Simulation summary

wolframite-type ScTaO4 (P2/c), interstitial O; DFT-HSE06; ZPL (e⁻ capture at q = +1): 4.75 eV; structural relaxation energy after a defect of charge +1 captures an electron: 1.51 eV; average vibrational quantum for electron capture by a centre of charge +1: 77 meV; lower bound on the electron–phonon coupling strength (Huang–Rhys S) for electron capture at defect charge +1: 19.7; classical energy barrier to non-radiative electron capture by the defect in charge state +1: 1.73 eV; PL band maximum ħω_max for radiative capture of a CBM electron in charge state +1: 3.24 eV